Calculated properties

| crystal | theory | shift in 2p binding energy of the Si atom on the left [eV] | Si 2p CLS (right atom) [eV] |
|---|---|---|---|
| H$_{2}$N–Si(NH)–CH$_{2}$–Si–F dimer under +0.5% strain | r²SCAN ΔSCF with a full core hole | 1.12 | 1.46 |
| ClSi–SiCl dimer structure (ε = +1.5%) | r²SCAN ΔSCF with a full core hole | 0.76 | 0.76 |
| HO–Si–CH$_{2}$–Si–Cl dimer under +1.5% strain | Quantum ESPRESSO (PBE, equivalent core) | 0.82 | 0.87 |
| +1.5%-strained H$_{2}$N–Si–Si–CH$_{3}$ dimer configuration | r²SCAN ΔSCF with a full core hole | 0.55 | 0.23 |
| H$_{2}$N–Si–Si–NH$_{2}$ surface dimer | VASP (PBE, half hole) | 0.69 | 0.63 |
| +1% strained Si surface made up of H-Si-Si-F dimers | Quantum ESPRESSO (PBE, equivalent core) | 0.13 | 1.05 |
| H$_{3}$CO–Si(O)(O)–Si–PH$_{2}$ surface dimer under −1.5% strain | Quantum ESPRESSO (PBE, equivalent core) | 3.11 | 0.45 |
| +0.5% strained Si surface made up of H-Si-Si-Br dimers | VASP (PBE, initial state) | -0.09 | 0.59 |
| HO–Si(O)(O)–Si–CH3 dimers | r²SCAN ΔSCF with a full core hole | 2.65 | 0.48 |
| surface of H–Si–Si(O)–NH$_{2}$ dimers strained by −0.5% | VASP (PBE, half hole) | 0.20 | 1.03 |
| H$_{2}$N–Si(CH$_{2}$)–CH$_{2}$–Si–H dimer under +1.5% strain | Quantum ESPRESSO (PBE, equivalent core) | 0.89 | 0.59 |
| HS-Si-NH-Si(O)-PH$_{2}$ dimer structure | Quantum ESPRESSO (PBE, equivalent core) | 1.17 | 1.43 |